Calculated properties

With r²SCAN+rVV10, we obtain for a neutral Sb-on-Bi antisite in GeBiSbTe4 [R3m] (28-atom cell, from the pure elements) (remark: doubtful: it includes the strain energy of another functional's geometry) a formation energy of 0.29 eV. Calculations on a neutral germanium-on-tin antisite defect (next to 2 Ge and 2 Sn) in monoclinic GeSn₃ [P2/m, no. 10] (32-atom supercell, Sn-rich conditions) with r2SCAN (remark: doubtful: it includes the strain energy of another functional's geometry) yield a formation energy of -0.10 eV. With PBE, we obtain for a neutral interstitial oxygen atom in cubic Au [Fm3̄m, no. 225] (27-atom supercell, referenced to the pure elements) (remark: doubtful: it includes the strain energy of another functional's geometry) a formation energy of 3.08 eV. Calculations on a neutral scandium interstitial in tetragonal ScYN₂ [P4/mmm, no. 123] (32-atom supercell, referenced to the pure elements) with PBEsol yield a formation energy of 4.54 eV. Calculations on a neutral gallium-site vacancy in orthorhombic In₃GaAsSb₃ [Pmm2, no. 25] (32-atom supercell, referenced to the pure elements) with SevenNet-0 (machine-learned potential) yield a formation energy of 1.44 eV. Calculations on a neutral Te vacancy in Nb5Te4 [I4/m] (27-atom cell, Te-rich) with PBEsol yield a formation energy of 3.20 eV. Calculations on a neutral silicon-on-carbon antisite defect in cubic Si₄Ge₃C [P4̄3m, no. 215] (32-atom supercell, referenced to the pure elements) with MACE-MPA-0 (machine-learned potential) yield a formation energy of -1.01 eV. Calculations on a neutral N vacancy (next to 3 Ge and 1 Si) in SnGe4SiN8 [C2/m] (28-atom cell, from the pure elements) with SevenNet-0 (machine-learned potential) yield a formation energy of 1.58 eV. Calculations on a neutral Co vacancy (site 1 of 2) in Co3NiSi8 [C2/m] (36-atom cell, from the pure elements) with r2SCAN yield a formation energy of 2.52 eV. Calculations on a neutral arsenic-on-indium antisite defect in zinc-blende InAs (32-atom supercell, In-rich conditions) with WC (remark: doubtful: it includes the strain energy of another functional's geometry) yield a formation energy of 2.11 eV. With r2SCAN, we obtain for a neutral O vacancy (site 1 of 2) in YSi2TaO8 [I-4m2] (36-atom cell, from the pure elements) a formation energy of 5.69 eV. With PET-MAD-S 1.6 (machine-learned potential), we obtain for a neutral tantalum-on-titanium antisite defect (site 2 of 2) in orthorhombic Ti₂TaRuAl₈ [Amm2, no. 38] (36-atom supercell, referenced to the pure elements) a formation energy of 0.64 eV. Calculations on a neutral copper-site vacancy in tetragonal W₂NiCuAl₄ [P4/mmm, no. 123] (32-atom supercell, referenced to the pure elements) with PBEsol yield a formation energy of 1.57 eV. Calculations on a neutral germanium-on-tin antisite defect (site 2 of 2) in triclinic SnSi₂Ge₃ [P1, no. 1] (24-atom supercell, referenced to the pure elements) with PBE (remark: doubtful) yield a formation energy of -0.29 eV. With r2SCAN, we obtain for a neutral palladium-on-selenium antisite defect (next to 2 Pd and 1 Pt) in monoclinic PtPdSe₄ [P2/m, no. 10] (24-atom supercell, referenced to the pure elements) (remark: doubtful: it includes the strain energy of another functional's geometry) a formation energy of 0.71 eV. Calculations on a neutral antimony-site vacancy (next to 6 Te) in a sheet of Sb₂SeTe₂ (35-atom supercell, referenced to the pure elements) with PBEsol yield a formation energy of 1.89 eV.